Simulation summary

With the Boltzmann equation for a metal (r2SCAN, scaled by Ziman's formula, with PBEsol's spin-orbit correction), we obtain for Ta2MoSeS5 (Cm) a phonon-limited resistivity at 77 K by Ziman's formula in r2SCAN, with any correction for spin-orbit coupling of 45.47 μΩ cm.
With the Boltzmann equation for a metal (r2SCAN, scaled by Ziman's formula, with PBEsol's spin-orbit correction), we obtain for AgSn4Se8 (silver tin selenide) (R-3m, #166) a phonon-limited resistivity at 77 K by Ziman's formula in r2SCAN, with any correction for spin-orbit coupling of 14.22 μΩ cm.
Calculations on moncheite (PtTe2) with the Boltzmann equation for a metal (r2SCAN, scaled by Ziman's formula, with PBEsol's spin-orbit correction) yield a phonon-limited resistivity at 77 K by Ziman's formula in r2SCAN, with any correction for spin-orbit coupling of 7.31 μΩ cm.
With the Boltzmann equation for a metal (r2SCAN, scaled by Ziman's formula, with PBEsol's spin-orbit correction), we obtain for Nb2SnB (niobium tin boride) (P63/mmc, #194) a phonon-limited resistivity at 77 K by Ziman's formula in r2SCAN, with any correction for spin-orbit coupling of 2.96 μΩ cm.